DFT results

- calcium titanium oxide CaTi2O5 [Pbam], interstitial Ca (Ca_i), growth conditions giving the lowest defect formation energy: r²SCAN with HSE06 band edges (remark: further charges may be stable) formation energy with Fermi level in mid gap 0.50 eV
- BaHf(BO3)2 [R-3c], K on Ba's site, in the growth that favours it most: r²SCAN with HSE06 band edges (remark: further charges may be stable) formation energy with Fermi level in mid gap -0.66 eV
- wurtzite zinc(II) oxide, As at the Zn position (As_Zn), growth conditions giving the lowest defect formation energy: r²SCAN with HSE06 band edges formation energy with Fermi level in mid gap 0.20 eV
- BaSr2GaO4F [I4/mcm], Cl at the O position (Cl_O), growth conditions giving the lowest defect formation energy: r²SCAN with HSE06 band edges formation energy with Fermi level in mid gap 1.55 eV